First-principles data

At the r2SCAN level, Nb3Cu (space group P4/nmm) shows a nearest-neighbour spacing d(Cu–Cu) of 2.62 Å, a distance between the nearest niobium and copper atoms of 2.67 Å and a nearest-neighbour spacing d(Nb–Nb) of 2.81 Å.
According to r2SCAN+rVV10, K3AlBr6 (space group Cmc21) has a distance between the nearest aluminum and bromine atoms of 2.30 Å and a distance between the nearest potassium and bromine atoms of 3.12 Å.
According to r2SCAN, La4InGe2 (space group I-42d) has a distance between the nearest lanthanum and germanium atoms of 3.10 Å and a distance between the nearest lanthanum and indium atoms of 3.22 Å.
At the r2SCAN+rVV10 level, La2MgN (space group Imma) shows a distance between the nearest lanthanum and nitrogen atoms of 2.28 Å and a nearest-neighbour spacing d(Mg–Mg) of 3.02 Å.
At the r2SCAN level, TiMnGa5 (space group P4/mmm) shows a distance between the nearest manganese and gallium atoms of 2.49 Å, a nearest-neighbour spacing d(Ga–Ga) of 2.80 Å and a distance between the nearest titanium and gallium atoms of 2.80 Å.
At the r2SCAN level, Mn3RhAs4 (space group P2/m) shows a distance between the nearest rhodium and arsenic atoms of 2.54 Å and a distance between the nearest manganese and arsenic atoms of 2.56 Å.
According to r2SCAN, CsLiSO3·2H2O (space group Cm) has a distance between the nearest hydrogen and oxygen atoms of 0.98 Å, a distance between the nearest sulfur and oxygen atoms of 1.53 Å, a distance between the nearest lithium and oxygen atoms of 1.93 Å and a distance between the nearest cesium and oxygen atoms of 3.09 Å.
According to r2SCAN, La2Ni4IrSn3 (space group P-4m2) has a distance between the nearest nickel and iridium atoms of 2.53 Å, a distance between the nearest nickel and tin atoms of 2.53 Å and a distance between the nearest lanthanum and nickel atoms of 3.30 Å.
At the r2SCAN level, Sr2Rh12Si7 (space group P-6) shows a distance between the nearest rhodium and silicon atoms of 2.30 Å and a distance between the nearest strontium and silicon atoms of 3.12 Å.
According to r2SCAN+rVV10, K3Ca2PaSe6 (space group C2/m) has a distance between the nearest protactinium and selenium atoms of 2.79 Å, a distance between the nearest calcium and selenium atoms of 2.96 Å and a distance between the nearest potassium and selenium atoms of 3.24 Å.
At the r2SCAN+rVV10 level, AgMnP2S6 (space group C2) shows a distance between the nearest phosphorus and sulfur atoms of 2.01 Å, a distance between the nearest manganese and sulfur atoms of 2.41 Å and a distance between the nearest silver and sulfur atoms of 2.68 Å.
According to r2SCAN, Li10B14O25Br2 (space group F23) has a distance between the nearest boron and oxygen atoms of 1.37 Å, a distance between the nearest lithium and oxygen atoms of 1.96 Å and a distance between the nearest lithium and bromine atoms of 2.50 Å.